Simulation summary

r2SCAN+rVV10//rev-vdW-DF2 predicts that Ru(dmbd)(CO)3(ads) → Ru(CH3C(CH)C(CH2)CH3)(CO)3(ads) + H(ads) on Ru(0001) bearing 7.5 CO per square nanometre (1.59 nm² cell, dmbd: 2,3-dimethylbutadiene) (remark: the same calculation in rev-vdW-DF2 missed its lab check on clean surfaces' barriers; the barrier may be too high, as the path starts above the reactants' lowest state; only an estimate, as no saddle converged; it binds differently on the clean surface) has an energy of the transition state less that on the clean surface, both relative to the gas of 1.32 eV.